Computed values

Crystal	Space group	Method	Remark	Mixing energy relative to LaNbS4 and LuNbS4 in the I41/a structure [meV per atom]
LaLuNb2S8	I-4	HSE	doubtful: it includes the strain energy of another functional's geometry	9.196